- ordered Sn₀.₅Si₀.₃Ge₀.₂ (Cm): HSEsol (remark: doubtful: it includes the strain energy of another functional's geometry) formation energy referenced to the Cm phases of SnGe and SnSi 7.268 meV per atom
- ordered Sn₀.₅Si₀.₁Ge₀.₄ (Cm): AM05 (remark: doubtful: it includes the strain energy of another functional's geometry) formation energy referenced to the Cm phases of SnGe and SnSi 3.842 meV per atom